r2SCAN meta-GGA predicts that a CdBeS2(102) slab (No. 122) (terminated by S over Cd2Be2S2, from the bulk band edges) has an IP of 6.47 eV.
HSE06 hybrid DFT predicts that a SnIrS(001) slab (No. 14) (terminated by S over Sn, from the bulk band edges) has an IP of 4.83 eV.
HSE06 hybrid DFT predicts that an In3GaSb4(101) slab (No. 121) (terminated by Sb over In, from the bulk band edges) has an IP of 4.57 eV.
r2SCAN+rVV10 predicts that a C14H8AgN5(11-1) slab (No. 15) (terminated by 2 H over 2 C, from the bulk band edges) has an IP of 5.02 eV.